Crystal  System  Functional  Remark  Core-level Ga 2p binding-energy shift (relative to its element's mean in the defect-free film) [eV]
amorphous Ga2O3 (a-Ga2O3)  Ga atom (neighbours O at 1.82, 1.83, 1.98, 2.01 and 2.22 Å; nearest metal Ga at 2.82 Å; 2.66 Å from the defect) at an O vacancy (charge +2; the missing O was bonded to 3 Ga; nearest metals Ga at 2.4 Å, Ga at 2.7 Å, Ga at 2.8 Å, Ga at 3.0 Å and Ga at 3.0 Å)  LAK ΔSCF on r²SCAN geometries  not checked against measurements; a learned potential made the glass; without the cell's charged background, about 0.2 eV higher per unit of positive charge  0.28
In-Ga-Zn oxide (amorphous, 1:4:1 metal atomic ratio)  Ga atom (neighbours O at 1.83, 1.83, 1.86 and 1.97 Å; nearest metal Zn at 3.08 Å; 2.37 Å from the defect) at interstitial H (charge +1; as a hydroxyl; nearest metals Ga at 2.4 Å, Ga at 2.4 Å, Ga at 2.7 Å, In at 3.1 Å and Ga at 3.1 Å)  LAK ΔSCF on r²SCAN geometries  not checked against measurements; a learned potential made the glass; without the cell's charged background, about 0.2 eV higher per unit of positive charge  0.39
amorphous In-Ga-Zn oxide (In:Ga:Zn = 1:2:1)  Ga atom (with a share of the trapped electrons; neighbours O at 1.85, 1.87 and 1.87 Å; nearest metal Zn at 2.48 Å; 1.28 Å from the defect) at an O vacancy (charge 0; the missing O was bonded to 2 Ga and 2 Zn; nearest metals Ga at 1.3 Å, Zn at 1.8 Å, Zn at 2.0 Å, Ga at 2.4 Å and Ga at 3.2 Å)  HSE06 ΔSCF on r²SCAN geometries  not checked against measurements; a learned potential made the glass; includes a lasting rearrangement of the glass  -0.28
amorphous oxide of In and Ga in the atomic ratio 2:1  Ga atom (with a share of the trapped electrons; neighbours O at 1.90, 1.96, 2.02 and 2.07 Å; nearest metal In at 2.71 Å; 4.5 Å from the defect) at interstitial H (charge -1; as a hydroxyl; nearest metals Ga at 2.3 Å, Ga at 2.4 Å, In at 2.6 Å, In at 2.8 Å and Ga at 3.0 Å)  LAK ΔSCF on r²SCAN geometries  not checked against measurements; a learned potential made the glass; it may ionize in a larger cell; metals trap two of the electrons, and in HSE06 such forms are almost never as stable as charge +1; includes a lasting rearrangement of the glass; without the cell's charged background, about 0.2 eV higher per unit of positive charge  -0.49
amorphous oxide of In and Ga in the atomic ratio 1:2  Ga atom (with a share of the trapped electrons; neighbours O at 1.84, 1.84 and 1.99 Å; nearest metal In at 2.54 Å; 4.52 Å from the defect) at interstitial H (charge -1; as a hydroxyl; nearest metals Ga at 2.5 Å, In at 2.7 Å, Ga at 3.1 Å, In at 3.2 Å and Ga at 3.2 Å)  r²SCAN ΔSCF  not checked against measurements; a learned potential made the glass; the structure isn't a minimum in HSE06; metals trap two of the electrons, and in HSE06 such forms are almost never as stable as charge +1; includes a lasting rearrangement of the glass; without the cell's charged background, about 0.2 eV higher per unit of positive charge  -0.50
amorphous oxide of Ga and Zn in the atomic ratio 5:1  Ga atom (neighbours O at 1.80, 1.82 and 1.83 Å; H at 1.58 Å; nearest metal Ga at 3.06 Å; 1.58 Å from the defect) at an O vacancy with one H 4.0 Å away (charge +1; as H on metal; the missing O was bonded to 3 Ga; the metals nearest to the vacant site are Ga at 1.7 Å, Ga at 2.1 Å, Ga at 2.4 Å, Ga at 3.0 Å and Ga at 3.4 Å)  LAK ΔSCF on r²SCAN geometries  not checked against measurements; a learned potential made the glass; includes a lasting rearrangement of the glass; without the cell's charged background, about 0.2 eV higher per unit of positive charge  0.17
amorphous oxide of In and Ga in the atomic ratio 1:5  Ga atom (neighbours O at 1.81, 1.89 and 1.89 Å; H at 1.59 Å; nearest metal Ga at 3.12 Å; 1.59 Å from the defect) at an O vacancy holding one H (charge +1; as H on metal; the missing O was bonded to 3 Ga; nearest metals Ga at 1.8 Å, Ga at 1.9 Å, Ga at 2.2 Å, Ga at 3.6 Å and Ga at 3.8 Å)  LAK ΔSCF on r²SCAN geometries  not checked against measurements; a learned potential made the glass; without the cell's charged background, about 0.2 eV higher per unit of positive charge  0.24
amorphous Ga-Zn oxide (Ga:Zn = 1:2)  Ga atom (neighbours O at 1.86, 1.88 and 1.89 Å; H at 1.62 Å; nearest metal Zn at 2.93 Å; 1.62 Å from the defect) at an O vacancy holding two H (charge 0; as two H on metals; the missing O was bonded to 1 Ga and 3 Zn; nearest metals Ga at 1.8 Å, Zn at 2.1 Å, Zn at 2.2 Å, Zn at 3.1 Å and Zn at 3.2 Å)  HSE06 ΔSCF on r²SCAN geometries  not checked against measurements; a learned potential made the glass; includes a lasting rearrangement of the glass  0.58